formula & system & theory & remark & result \\
\hline
a-TiO$_2$ with a surface OH coverage of 4.1 per nm² & reaction O-H* + MoOCl4 → O-MoOCl3* + HCl, 1.46 nm² cell & optB88-vdW//r²SCAN+rVV10 & r2SCAN+rVV10 missed its lab check on barriers; a lower path may exist; one patch of a glass that a learned potential made & activation energy from the adsorbed state 0.58 eV; TS energy relative to separated reactants -0.60 eV \\
4H-silicon carbide & C-site Zn (ZnC), 4H polytype, hexagonal (h) C site, charge +1, 3 unpaired electrons, no free-carrier scattering, 1e20 defects/cm³, averaged over directions & HSE06 (partly with r²SCAN force constants) + T-matrix and Boltzmann transport & the same calculation in r2SCAN missed its lab check on dopants that give free carriers; the defect's scattering is probably a little low; leaves out scattering by the defect's spin or reorientation; from a small supercell, whose images affect the defect strongly & lattice thermal conductivity at 300 K with defect scattering from force-constant changes only 233 W/m-K \\
amorphous In-Ga-Zn-O (In:Ga:Zn = 1:2:1) & O atom (neighbours Ga at 1.86 Å (which has 4 O), Zn at 1.97 Å (4 O), Ga at 2.14 Å (5 O), In at 2.37 Å (6 O)), defect-free, quenched sample 3, 1 eV broadening, energy scale calibrated to ZnO's measured peak & r²SCAN with a full core hole & such values missed their lab check; a learned potential made the glass & X-ray absorption onset E$_{onset}$ at the O K edge (0.25 Mb criterion) 532.03 eV; E$_{centroid}$ (O K-edge XAS, 528–548 eV) 538.58 eV; E$_{peak}$ (O K-edge XAS, peak 1 of 4) 533.6 eV; absorption peak position E$_{peak}$ at the O K edge (peak 2 of 4) 535.9 eV; energy of the 3rd of 4 peaks in the O K-edge XAS spectrum 540.1 eV; oxygen K-edge absorption peak energy (4th of 4 peaks) 545.7 eV \\
wet-etch reaction in which liquid water breaks the Ge-Ge bond of germanium modeled as a GeH(GeH$_3$)$_2$-GeH$_3$ cluster & 3 further explicit waters, in pure water, an alternative to the lowest path found, direct path with no adduct & ωB97M-V/SMD//B3LYP-D4 & this method missed its lab check; rough, as a constrained structure stands in for a saddle; ωB97M-V's barriers for Ge and SiGe are far above those from measured etch rates & free energy of activation ΔG$_{act}$ (25 °C, max. rise from reactants or any prior minimum) 178.3 kJ/mol \\
gaseous IrMeF2⁻ & doublet, anion of: difluoro(methyl)iridium & ωB97X-D3(BJ) & - & Hirshfeld charge on Ir -0.03 e; methyl ligand Hirshfeld charge q(Me) -0.22 e; Hirshfeld partial charge on each fluorine atom -0.38 e; Hirshfeld spin population on the Ir atom 0.88; Hirshfeld spin population ρ$_s$(CH₃) -0.01; integrated spin density on each F atom (Hirshfeld partitioning) 0.06 \\
ionizing collision of an electron with a free NbBr$_2$ molecule producing NbBr + Br⁺ + 2e & - & PBE0-D3(BJ)//ωB97X-D3(BJ) & not checked against measurements & minimum energy thermochemically required for the reaction at 0 K 16.04 eV \\
silicon & substitutional C impurity (CSi), neutral, 1e20 defects/cm³ & HSE06 (partly with r²SCAN force constants) + T-matrix and Boltzmann transport & the same calculation in r2SCAN missed its lab check & κ$_L$ at 200 K 211 W/m-K; κ$_L$ at 400 K 92.6 W/m-K; κ$_L$ at 600 K 60.5 W/m-K \\
antipolar orthorhombic (Pbca) HfO2 with Y on 12.5% of the cation sites and compensating vacancies on 3.12% of the O sites, with the dopants filling adjacent cation planes in turn, normal to the polar phase's a axis & stress-free, Hf28Y4O62 cell & r²SCAN+rVV10 & - & average Bader charge per Y atom 2.24 e; average Bader charge per Hf atom 2.72 e; average Bader charge per O atom -1.37 e \\
Ni(CH3NC(CH3)NCH2)(Me-amd) adsorbed on Ni-terminated δ-Ni2Si(100) (axes b < a < c) & Me-amd: N,N'-dimethylacetamidinate & rev-vdW-DF2 & - & shortest adsorbate-to-substrate Ni–Si bond distance 2.19 Å; shortest Ni(adsorbate)–Ni(surface) bond length 2.50 Å; shortest adsorbate-to-substrate C–Ni bond distance 1.99 Å; shortest adsorbate-to-substrate N–Si bond distance 1.85 Å; shortest adsorbate-to-substrate N–Ni bond distance 1.91 Å; largest Ni-N bond length inside the adsorbate 2.19 Å \\
gas-phase formation of TiBr$_3$Cl and BBrCl$_2$ from TiBr$_4$ and BCl$_3$ via ligand exchange & - & PW6B95-D3(BJ)//ωB97X-D3(BJ) & not checked against measurements & molar reaction enthalpy Δ$_r$H at T = 298 K 13.4 kJ/mol \\
reaction Al(CH3CH(CH2)CH3)(N(CH3)2)* → Al(N(CH3)2)* + CH3CH(CH2)CH3* on Al/Sc-terminated Al3Sc(111) & - & optB88-vdW//rev-vdW-DF2 & this method puts whole depositions too far uphill & energy change of the surface reaction, each species adsorbed on its own 0.74 eV \\
gaseous OsH3⁻ & triplet, anion of: osmium trihydride & ωB97X-D3(BJ) & a ground state's spin is unsure & energy of zero-point vibrations 0.408 eV \\
bare, unpassivated (110) NiAl & C atom (bonded to 3 H and O; one of 4 alike) of intact adsorbed Ti(OMe)4, coverage 1.08 per nm² & RPBE ΔSCF on r²SCAN+rVV10 geometries & its lab check passed, but had no case like this & binding energy of the C 1s photoemission line (zero at the Fermi level, calibrated using one measured line) 286.33 eV \\
HfO$_2$ (polar orthorhombic Pca2₁) doped with B on 6.25% of the cation sublattice and charge-balanced by vacancies on 1.56% of O sites & stress-free, one quasi-random Hf30B2O63 cell, single domain, axis 1 the long one and 3 along the polarization as counted from fluorite & r²SCAN & not checked against measurements & elastic tensor component C$_{11}$ 331 GPa; elastic tensor component C$_{22}$ 370 GPa; elastic tensor component C$_{33}$ 381 GPa; elastic tensor component C$_{23}$ 121 GPa; elastic tensor component C$_{13}$ 104 GPa; elastic tensor component C$_{12}$ 124 GPa \\
stepped Ir(211) with one Ir atom at a depth of 0.7 Å replaced by Co & - & r²SCAN+rVV10 on rescaled rev-vdW-DF2 geometries & the same calculation in rev-vdW-DF2 missed its lab check on pure metals & formation energy of substitutional Co with respect to elemental solid Ir and ferromagnetic bulk Co -0.03 eV; impurity segregation energy, E(this site) − E(same site type 4.6 Å deep) -0.17 eV \\
bare, unpassivated (10$\bar{1}$0) GaN & surface Ga atom (bonded to 3 N, and to Cl of the adsorbate; level with the adsorbate-free surface's top heavy atom) beside reacted MoO2Cl2 (split into ClMoO2 (on Ga and N) and Cl (on Ga)), coverage 1.01 per nm² & PBEsol ΔSCF on r²SCAN+rVV10 geometries & its lab check passed, but had no case like this; its calibration, in a metal, may not carry over; other products may be lower & Ga 2p3/2 BE (vs. E$_{vac}$ of the adsorbate-free surface, one-point calibration to experiment) 1122.35 eV \\